Simulation summary

* As1 Fe1 P1 (P2/m): r2SCAN meta-GGA mean Bader charge (Fe) 0.34 e, mean Bader charge (As) -0.09 e, mean Bader charge (P) -0.25 e
* Ca4 Ga1 Mg1 (C2/c): r2SCAN meta-GGA mean Bader charge (Ca) 1.15 e, mean Bader charge (Mg) -2.29 e, mean Bader charge (Ga) -2.33 e
* Mg1 Si3 Y1 (Cmcm): r2SCAN meta-GGA mean Bader charge (Y) 1.61 e, mean Bader charge (Mg) 1.60 e, mean Bader charge (Si) -1.07 e
* H1 Li1 S1 (Ama2): r2SCAN meta-GGA mean Bader charge (Li) 0.89 e, mean Bader charge (H) -0.04 e, mean Bader charge (S) -0.85 e